Calculated properties

Au3Bi2PS6 (space group P-3m1) | PBE+D3(BJ) (remark: doubtful: it includes the strain energy of another functional's geometry) | E_f -0.07 eV/atom